{"compound": "vanadium tungsten silicide VWSi₄", "space_group": "P4/mmm", "method": "DFT-PBEsol", "formation energy [eV per atom]": -0.49}
{"compound": "Si₂CSn", "space_group": "Ama2", "method": "DFT-PBEsol", "formation energy [eV per atom]": 0.42}